AgAl (R-3m), In dopant on an Ag site (In_Ag), substituted fraction x = 1/16 / PBEsol / substitutional energy: 0.51 eV
InAlN2 (I-42d), Zr substituting for In, 1 in 8 / PBE / substitutional energy: -2.20 eV
AlFe2Mn (I4/mmm), Cu dopant on a Mn site (Cu_Mn), substituted fraction x = 1/8 / PBEsol / substitutional energy: 1.39 eV
Ga2N3Sc (P63mc), C dopant on a N site (C_N) (next to 3 Ga and 1 Sc), substituted fraction x = 1/24 / PBE / substitutional energy: 3.25 eV
As2GaIn2Sb (P3m1), Si dopant on an As site (Si_As) (next to 4 In), substituted fraction x = 1/8 / LDA / substitutional energy: 1.05 eV
ordered Sn0.25Si0.25Ge0.5 (P3m1), Al dopant on a Sn site (Al_Sn), substituted fraction x = 1/9 / PBEsol / substitutional energy: 0.10 eV
B2GaP3 (P3m1), Se dopant on a P site (Se_P) (next to 1 B), substituted fraction x = 1/12 / PET-MAD-S 1.6 (machine-learned potential) / substitutional energy: 0.34 eV
ordered GaAs0.5Sb0.5 (P3m1), Si dopant on a Sb site (Si_Sb), substituted fraction x = 1/9 / r2SCAN / substitutional energy: 0.62 eV
TiTaC2 (R-3m), N substituting for C, 1 in 14 / PBE / substitutional energy: -1.22 eV
L12 NbZn3 (Pm-3m), Al substituting for Zn, 1 in 24 / PET-OMAD-S (machine-learned potential) / substitutional energy: -0.55 eV
CrH2 (Fm-3m), Sn substituting for Cr, 1 in 8 / AM05 (remark: not the ground state; doubtful: it includes the strain energy of another functional's geometry) / substitutional energy: 3.66 eV
A15 AuTi3, Pt dopant on an Au site (Pt_Au), substituted fraction x = 1/8 / r2SCAN+rVV10 (remark: doubtful: it includes the strain energy of another functional's geometry) / substitutional energy: -1.21 eV
Nb, substitutional Ti (Ti_Nb), substituted fraction x = 1/32 / PBE / substitutional energy: 0.06 eV
CaPd2Ge2 (I4/mmm), Pb substituting for Ge, 1 in 10 / optB88-vdW (remark: doubtful: it includes the strain energy of another functional's geometry) / substitutional energy: 0.78 eV
cubic perovskite CaO3Sn, Sc dopant on a Ca site (Sc_Ca), substituted fraction x = 1/8 / rev-vdW-DF2 (remark: doubtful: it includes the strain energy of another functional's geometry) / substitutional energy: 2.54 eV
Al6NbW (Cmmm), Sn dopant on an Al site (Sn_Al) (site 1 of 3), substituted fraction x = 1/24 / SevenNet-l3i5 (machine-learned potential) / substitutional energy: 1.20 eV